Computed values

crystal, space group, case, theory, remark, result, experiment
trigonal MnZn4S5, #156, -, GGA-PBEsol, doubtful: it includes the strain energy of another functional's geometry, formation enthalpy -0.72 eV/atom, -
orthorhombic Sn5S2Se2Te, #44, -1.5% biaxial strain parallel to (010), GGA-PBEsol, -, strain energy 5.692 meV/atom; average of the two in-plane principal stresses (tension taken as positive) -2.433 GPa, -
CdAlGaS4, P2, -1% uniaxial strain along [100], GGA-PBE, -, calculated bandgap 2.41 eV, -
rhombohedral MnBi2Se2Te2, #160, -1% biaxial strain parallel to (0001), MACE-MPA-0+D3(BJ) (machine-learned potential), -, strain energy 1.159 meV/atom; average of the two in-plane principal stresses (tension taken as positive) -0.661 GPa, -
rhombohedral Zr5CN4, #166, under 6 GPa pressure, GGA-PBEsol, -, ΔV/V_0 -2.170 %, -
cubic SrRuO3, Pm-3m, -, rSCAN, -, mean density of states in a window of roughly ±0.2 eV centred on E_F 0.227 states/eV per atom; spin polarization near E_F -61.56 %; maximum local spin moment 1.486 μB, "SrRuO3 (perovskite, Pnma): ordered moment = 1.4 μB (for Ru, neutron diffraction)"
tetragonal Ba2HfZrO6, #123, -, HSE06@PBE, -, calculated bandgap 5.17 eV, -
cubic Cs2LiYF6, #225, -, r²SCAN, -, average electron effective mass 0.46 m₀, -